First-principles data

Calculations on diffusion of the pair of substitutional S and a vacancy on Ru sites along the Σ9 (221)[1-10] symmetric tilt grain boundary in CsCl-type RuAl with PBEsol (remark: not checked against measurements; the defect's lowest form includes an antisite, and might come apart) yield a segregation energy relative to the same defect in bulk RuAl (negative = favourable) of -1.77 eV.